Computed values

Task: estimate the LAK with a full core hole on r2SCAN geometries result for an O atom (neighbours Ga at 1.80 Å (which has 4 O), Ga at 1.86 Å (4 O), In at 2.38 Å (6 O)) in melt-quenched amorphous InGaZnO4 (quench rate 270 K/ps) (quenched structure 1, no defects, broadening of 1 eV, energy axis shifted so the ZnO peak matches experiment) (remark: such values missed their lab check; a learned potential made the glass).
Answer: O K-edge XANES onset energy at σ = 0.25 Mb 532.28 eV, absorption-weighted mean photon energy ⟨E⟩ at the O K edge from 528 to 548 eV 538.63 eV, location of the 1st of 3 maxima in the O K-edge absorption cross-section 534.6 eV, energy of the 2nd of 3 peaks in the O K-edge XANES 539.1 eV and photon energy at the 3rd of 3 O K-edge absorption maxima 542.5 eV